First-principles data

BeP2S6 (space group Fdd2, No. 43); r²SCAN; calculated band gap: 2.73 eV
Fe2NiB2N2Se2S (space group Pc, No. 7); r²SCAN; volume: 17.0 Å³/atom
Bi3Ag3NiSc (space group P3m1, No. 156); r2SCAN+rVV10; density: 9.73 g/cm³; energy above competing phases: 134 meV/atom; cohesive energy: 3.42 eV/atom; states at Fermi level: 0.40 per eV per atom
boron diselenide (BSe2) (space group Pnma, No. 62); r²SCAN; net magnetic moment: 0.00 μB/atom
MoHfO4 (space group Pc, No. 7); r2SCAN+U; formation energy: -2.95 eV/atom
Mo4WNb4Li4B27 (space group P31m, No. 157); r²SCAN; volume: 8.7 Å³/atom
Sc3O4 (space group P-1, No. 2); r²SCAN; calculated band gap: 0.33 eV
fingerite (V6Cu11O26); r2SCAN+U; density: 4.78 g/cm³; energy above competing phases: 6 meV/atom; vs experimental value: density 4.776 g/cm³ (fingerite, from X-ray cell)